{"compound": "amorphous InGaZnO4 of low density (5.24 g/cm³)", "method": "DFT-HSE06", "remark": "a learned potential made the glass", "relative contribution of In orbitals to the top valence state [%]": 2, "relative contribution of Ga orbitals to the top valence state [%]": 1, "relative contribution of Zn orbitals to the top valence state [%]": 13, "relative contribution of O orbitals to the top valence state [%]": 84}
{"compound": "amorphous indium-aluminum-zinc oxide with a cation ratio of In:Al:Zn = 3:1:2", "method": "DFT-HSE06", "remark": "a learned potential made the glass; not checked against measurements", "relative contribution of In orbitals to the top valence state [%]": 3, "relative contribution of Al orbitals to the top valence state [%]": 0, "relative contribution of Zn orbitals to the top valence state [%]": 12, "relative contribution of O orbitals to the top valence state [%]": 85}
{"compound": "amorphous oxide of indium and silicon, metal atomic ratio 5:1", "method": "DFT-HSE06", "remark": "a learned potential made the glass; not checked against measurements", "relative contribution of In orbitals to the top valence state [%]": 5, "relative contribution of Si orbitals to the top valence state [%]": 0, "relative contribution of O orbitals to the top valence state [%]": 95}
{"compound": "amorphous indium-gallium-zinc oxide with a cation ratio of In:Ga:Zn = 3:2:1", "method": "DFT-HSE06", "remark": "a learned potential made the glass", "relative contribution of In orbitals to the top valence state [%]": 3, "relative contribution of Ga orbitals to the top valence state [%]": 1, "relative contribution of Zn orbitals to the top valence state [%]": 8, "relative contribution of O orbitals to the top valence state [%]": 88}
{"compound": "amorphous oxide of indium and tin, metal atomic ratio 5:1", "method": "DFT-HSE06", "remark": "a learned potential made the glass; not checked against measurements", "relative contribution of In orbitals to the top valence state [%]": 5, "relative contribution of Sn orbitals to the top valence state [%]": 0, "relative contribution of O orbitals to the top valence state [%]": 95}